Calculated properties

GGA-PBEsol predicts that intermetallic Ag9Cu in P4/mmm, no. 123 has a mean density of states in a window of roughly ±0.2 eV centred on EF of 0.256 states/eV per atom, a polycrystalline shear modulus in the Voigt-Reuss-Hill approximation of 38.06 GPa, an aggregate Young's modulus Y (VRH) of 103.5 GPa, a c11 of 188.6 GPa, a c12 of 74.33 GPa and a c13 of 108.1 GPa.
LDA predicts that intermetallic PdPt3Zn4 in P4/mmm, no. 123 (constrained to the PdAu3Zn4 lattice) has a mean density of states in a window of roughly ±0.2 eV centred on EF of 0.458 states/eV per atom.
r²SCAN predicts that Pb4Sb2O in I4/mmm, no. 139 has a mean density of states in a window of roughly ±0.2 eV centred on EF of 0.081 states/eV per atom.
r²SCAN gives TaMoAsP in Imm2, no. 44 (constrained to the TaNbAsP lattice) a mean density of states in a window of roughly ±0.2 eV centred on EF of 0.382 states/eV per atom, an average Fermi velocity of 4.725 10⁵ m/s and a directionally averaged resistivity–mean free path product of 17.00 10⁻¹⁶ Ω m².
rVV10 predicts that the zirconium titanium telluride ZrTiTe4 in C2/m, no. 12 has a mean density of states in a window of roughly ±0.2 eV centred on EF of 0.413 states/eV per atom.
HSE gives intermetallic V5Mo in P-3m1, no. 164 a mean density of states in a window of roughly ±0.2 eV centred on EF of 0.906 states/eV per atom.
SCAN predicts that intermetallic WFe2Ni in P4/mmm, no. 123 (at a pressure of 2.5 GPa) has a mean density of states in a window of roughly ±0.2 eV centred on EF of 0.473 states/eV per atom, an average Fermi velocity of 3.920 10⁵ m/s, a spin polarization near the Fermi level of -53.50 % and a highest spin moment of any atom of 1.642 Bohr magnetons.
v2-sregTM gives intermetallic CaCoSn in P4/nmm, no. 129 a mean density of states in a window of roughly ±0.2 eV centred on EF of 0.761 states/eV per atom, a spin polarization near the Fermi level of -7.13 % and a highest spin moment of any atom of 1.103 Bohr magnetons.
HSE gives intermetallic BaAgSn in P6_3/mmc, no. 194 a mean density of states in a window of roughly ±0.2 eV centred on EF of 0.722 states/eV per atom, a polycrystalline shear modulus in the Voigt-Reuss-Hill approximation of 11.47 GPa, an aggregate Young's modulus Y (VRH) of 31.13 GPa, a c11 of 61.92 GPa, a c12 of 50.76 GPa and a c13 of 19.10 GPa.
HISS predicts that the strontium nickel silicide SrNiSi in P4/nmm, no. 129 has a mean density of states in a window of roughly ±0.2 eV centred on EF of 0.544 states/eV per atom.
LDA predicts that intermetallic BaAu in R-3m, no. 166 (remark: doubtful) has a mean density of states in a window of roughly ±0.2 eV centred on EF of 0.668 states/eV per atom, an average Fermi velocity of 3.570 10⁵ m/s, a direction-averaged Drude plasma frequency of 3.007 eV and a bare c-axis plasma frequency ωp,c of 3.018 eV.
GGA-PBEsol predicts that the barium gold antimonide Ba2AuSb in P4/mmm, no. 123 (constrained to the Sr2AuSb lattice) has a mean density of states in a window of roughly ±0.2 eV centred on EF of 0.342 states/eV per atom, an average Fermi velocity of 5.075 10⁵ m/s, a direction-averaged Drude plasma frequency of 3.019 eV, a basal-plane Drude plasma energy ħω_p of 2.335 eV, a bare c-axis plasma frequency ωp,c of 4.056 eV and a directionally averaged resistivity–mean free path product of 30.75 10⁻¹⁶ Ω m².